Mn2 O8 Sr3 (R-3m, rhombohedral) by r²SCAN+rVV10 → volume per atom 13.5 Å³/atom